crystal & system & theory & remark & minimum energy thermochemically required for the reaction at 0 K [eV] \\
\hline
dissociative ionization of gas-phase MoO$_2$FCl by electron impact to give MoO$_2$F⁺ + Cl + 2e⁻ & - & CCSD(T)//ωB97X-D3(BJ) & not checked against measurements; some of this molecule's thresholds have a large triples correction & 13.75 \\
the gas-phase ion-pair formation e⁻ + AlCl(NMe3) → Al(NMe3)⁺ + Cl⁻ + e⁻ & - & PBE0-D3(BJ)//ωB97X-D3(BJ) & not checked against measurements & 6.27 \\
gas-phase dissociative electron attachment e⁻ + n-Si4H10 → SiH3SiH2SiH2SiH2 + H⁻ & parent molecule: tetrasilane & CCSD(T)//ωB97X-D3(BJ) & not checked against measurements & 3.03 \\
gas-phase dissociative ionization e⁻ + MoO2(Me-amd) → MoO(Me-amd)⁺ + O + 2 e⁻ & Me-amd: N,N'-dimethylacetamidinato & r2SCAN-D4//ωB97X-D3(BJ) & not checked against measurements & 13.52 \\
the gas-phase dissociative ionization e⁻ + Mn(O2CH) → Mn + O2CH⁺ (rearranged) + 2 e⁻ & - & r2SCAN-D4//ωB97X-D3(BJ) & not checked against measurements & 11.83 \\
dissociative ionization of gaseous Rh(C$_2$H$_4$)$_2$ by electron impact to give Rh(C$_2$H$_4$) + C$_2$H$_4$⁺ + 2 e⁻ & - & CCSD(T)//ωB97X-D3(BJ) & not checked against measurements & 11.92 \\
dissociative attachment process e + ZrOBr → O + ZrBr⁻ in the gas phase & - & ωB97M-V//ωB97X-D3(BJ) & not checked against measurements & 6.60 \\
the gas-phase dissociative electron attachment e⁻ + WO(NMe2) → WO + NMe2⁻ & - & ωB97M-V//ωB97X-D3(BJ) & not checked against measurements; a ground state's spin is unsure & 2.96 \\
dissociative electron capture by MoCl$_5$(NH$_2$) in the gas phase giving MoCl$_5$ + NH$_2$⁻ & - & PBE0-D3(BJ)//ωB97X-D3(BJ) & not checked against measurements & 0.84 \\
gas-phase dissociative ionization e⁻ + SiH2(NEt2)2 → SiH2(NEt2)⁺ + NEt2 + 2 e⁻ & - & PBE0-D3(BJ)//ωB97X-D3(BJ) & not checked against measurements & 9.93 \\
gas-phase dissociative ionization e⁻ + Al(CH2SiMe3)Cl2 → AlCl2⁺ + CH2SiMe3 + 2 e⁻ & - & r2SCAN-D4//ωB97X-D3(BJ) & not checked against measurements & 11.34 \\
gas-phase dissociative electron attachment e⁻ + MoCl4(NCMe) → MoCl3(NCMe) + Cl⁻ & NCMe: acetonitrile & r2SCAN-D4//ωB97X-D3(BJ) & not checked against measurements & 0.03 \\
gas-phase ion-pair formation e⁻ + Mo(NtBu)(NMe2) → Mo(NtBu)⁺ + NMe2⁻ + e⁻ & - & PBE0-D3(BJ)//ωB97X-D3(BJ) & not checked against measurements & 8.97 \\
RhOI + I⁻ channel of DEA to gaseous RhOI$_2$ & - & B2GP-PLYP-D3(BJ)//ωB97X-D3(BJ) & not checked against measurements & -0.75 \\
the gas-phase dissociative electron attachment e⁻ + Mo(NtBu)(OH) → Mo(OH)⁻ + NtBu & - & r2SCAN-D4//ωB97X-D3(BJ) & not checked against measurements & 4.24 \\
electron-impact ion-pair formation from gas-phase TaO(NH$_2$)$_2$ yielding TaO(NH$_2$)⁺ and NH$_2$⁻ & - & ωB97M-V//ωB97X-D3(BJ) & not checked against measurements & 11.22 \\
gas-phase dissociative ionization e⁻ + Ge(hmds) → Ge⁺ + hmds + 2 e⁻ & hmds: bis(trimethylsilyl)amido & r2SCAN-D4//ωB97X-D3(BJ) & not checked against measurements & 11.63 \\
the gas-phase dissociative electron attachment e⁻ + RhCp(CO)(SMe2) → Rh(CO)(SMe2) + Cp⁻ & - & ωB97M-V//ωB97X-D3(BJ) & not checked against measurements & 1.46 \\
gas-phase reaction e + (CH$_2$SiH$_3$)$_2$ → SiH$_3$CH$_2$CH$_2$SiH$_2$ + H⁺ + 2e & parent molecule: 1,4-disilabutane & PBE0-D3(BJ)//ωB97X-D3(BJ) & not checked against measurements & 17.35 \\
reaction MoH$_2$F$_3$(g) + e⁻ → MoHF$_3$⁺(g) + H⁻(g) + e⁻ & - & CCSD(T)//ωB97X-D3(BJ) & not checked against measurements & 10.59 \\
reaction PHBr$_2$(g) + e⁻ → PHBr⁺(g) + Br⁻(g) + e⁻ & - & B2GP-PLYP-D3(BJ)//ωB97X-D3(BJ) & not checked against measurements & 8.28 \\
dissociative ionization of gaseous SCl by electron impact to form S⁺ + Cl + 2 e⁻ & - & r2SCAN-D4//ωB97X-D3(BJ) & not checked against measurements & 13.45 \\
electron-impact ion-pair formation from gas-phase YO(OH) yielding YO⁺ and OH⁻ & - & ωB97M-V//ωB97X-D3(BJ) & not checked against measurements & 8.95 \\
gas-phase dissociative ionization e⁻ + ZnEt(OEt) → Zn(OEt)⁺ + C2H5 + 2 e⁻ & - & CCSD(T)//ωB97X-D3(BJ) & not checked against measurements & 11.17 \\
dissociative electron attachment to gas-phase Ga(OAc) giving Ga⁻ + OAc & - & r2SCAN-D4//ωB97X-D3(BJ) & not checked against measurements; an atom's spin-orbit lowering may be too small & 4.00 \\
reaction COI$_2$(g) + e⁻ → CI$_2$⁺(g) + O⁻(g) + e⁻ & - & B2GP-PLYP-D3(BJ)//ωB97X-D3(BJ) & not checked against measurements & 13.98 \\
CrO$_2$ + O⁻ channel of DEA to gaseous CrO$_3$ & - & PBE0-D3(BJ)//ωB97X-D3(BJ) & not checked against measurements; the double hybrid and the other functionals disagree & 2.59 \\
the gas-phase dissociative electron attachment e⁻ + Sn(OH)(acac) → Sn(OH)⁻ + acac & acac: acetylacetonato & PBE0-D3(BJ)//ωB97X-D3(BJ) & not checked against measurements & 2.94 \\
PCl$_3$ + Cl⁻ channel of DEA to gaseous PCl$_4$ & - & CCSD(T)//ωB97X-D3(BJ) & not checked against measurements & -2.69 \\
gas-phase ion-pair formation e⁻ + SiMe3(O2CH) → SiMe2(O2CH)⁺ + CH3⁻ + e⁻ & - & ωB97M-V//ωB97X-D3(BJ) & not checked against measurements & 9.55 \\
the gas-phase dissociative electron attachment e⁻ + CHBrI → CHBr + I⁻ & - & PBE0-D3(BJ)//ωB97X-D3(BJ) & not checked against measurements; a ground state's spin is unsure & -0.28 \\
the gas-phase ion-pair formation e⁻ + VO2(OH) → VO2⁺ + OH⁻ + e⁻ & - & B2GP-PLYP-D3(BJ)//ωB97X-D3(BJ) & not checked against measurements & 11.08 \\